According to DFT-PBEsol, NbReSi (P31m) has a unit-cell edge length a of 6.821 angstrom and a unit-cell edge length c of 3.270 angstrom.
According to DFT-PBEsol, Zr10Sn7 (P-31m) has a unit-cell edge length a of 8.583 angstrom and a unit-cell edge length c of 5.870 angstrom.